DFT results

## hcp titanium, (0001) slab, 15.8 Å film
optB88-vdW results
remark: doubtful: it includes the strain energy of another functional's geometry
surface energy: 2.1 J/m2
experiment: Ti (P63/mmc): mean surface energy 1.7 J/m²

## wurtzite cadmium(II) selenide in P6₃mc, (112̄0) slab, 6.5 Å film
PET-MAD-S 1.6+D3(BJ) (machine-learned potential) results
surface energy: 0.5 J/m2

## Nb2 Se3 in P2₁/m, (010) slab, 6.9 Å film
RPBE results
remark: doubtful: it includes the strain energy of another functional's geometry
surface energy: 0.6 J/m2

## indium metal (In) in I4/mmm, (001) slab, 11.3 Å film
PET-OMat-S (machine-learned potential) results
surface energy: 0.4 J/m2
experiment: In (I4/mmm): mean surface energy 0.674 J/m² (high temperature, near melting point)

## N1 Nb1 Ta1 in P4/nmm, (100) slab, 4.7 Å film
PET-MAD-S 1.6 (machine-learned potential) results
surface energy: 2.9 J/m2

## chalcopyrite silver gallium disulfide in I4̄2d, (110) slab, 6.1 Å film
PBE results
surface energy: 0.3 J/m2

## C2 Ge3 Si5 in I4̄m2, (100) slab, 7.2 Å film
PBEsol results
surface energy: 1.1 J/m2

## F4 Fe1 Ni1 in Cmmm, (010) slab, 13.4 Å film
PBEsol results
surface energy: 0.4 J/m2